First-principles data

We ran MS-PBEl on Pt₃W in Pmmn and found that its density of states within about 0.2 eV of the Fermi energy is 0.604 states/eV per atom. We ran HSE06 hybrid DFT on a (110)-oriented surface of IrTaZn₂ in F4̄3m (6.5 Å slab) (remark: doubtful: it includes the strain energy of another functional's geometry) and found that its surface energy is 2.0 J/m^2. We ran r2SCAN+D3(BJ) on a nanosheet of Se₃TeW₂ in Pm (layer number N = 1) (remark: doubtful) and found that its CBM depth below vacuum is 5.1 eV. When a Zn dopant on a Sn site (ZnSn) in 4H-tin disulfide (1/8 substitution) is calculated with r2SCAN+rVV10, the M_tot per cell is 2 Bohr magnetons and the highest spin magnetic moment among all atomic sites is 0.251 Bohr magnetons. We ran r2SCAN+SOC on a neutral Te-on-Ge antisite in Sc7Ge2Te2 in Imm2 (33-atom cell, from the pure elements) (remark: doubtful: it includes the strain energy of another functional's geometry) and found that its formation enthalpy is 0.0 eV. When a neutral O vacancy (VO) (site 2 of 2) in AlBa₂O₆Ru in R3̄m (40-atom supercell) is calculated with MS0 (remark: not the ground state), the M_tot per cell is 10 Bohr magnetons and the highest spin magnetic moment among all atomic sites is 1.870 Bohr magnetons. When neutral Hf on the Ni site (HfNi) in Ge₂HfNi in P4/nmm (32-atom supercell) is calculated with r2SCAN meta-GGA, the density of states within about 0.4 eV of the Fermi energy is 0.494 states/eV per atom. When a Nb dopant on a Ta site (NbTa) in Mo₃Ta₃W₂ in R3̄m (1/12 substitution) is calculated with r2SCAN meta-GGA, the unit cell dimension a is 9.069 angstrom, the length of lattice vector c is 5.535 angstrom, the average distance from the impurity site to the 8 nearest atoms is 2.771 angstrom and the relative change in mean atomic volume is 0.018 %. We ran r2SCAN+D4+SOC on B₇N₅P₂ in R3m and found that its density of states within about 0.4 eV of the Fermi energy is 0.051 states/eV per atom. We ran BEEF-vdW on a (110)-oriented surface of PdPt₈ in I4/mmm (11.7 Å slab) (remark: doubtful: it includes the strain energy of another functional's geometry) and found that its surface energy is 1.8 J/m^2. When neutral Sn on the Si site (SnSi) (site 5 of 6) in C₂Ge₂Si₃Sn in Pm (32-atom supercell) is calculated with HSE06 hybrid DFT, the density of states within about 0.4 eV of the Fermi energy is 0.047 states/eV per atom. We ran DFT (PBEsol) on PdSbSe in P2₁3 and found that its density of states within about 0.4 eV of the Fermi energy is 0.406 states/eV per atom.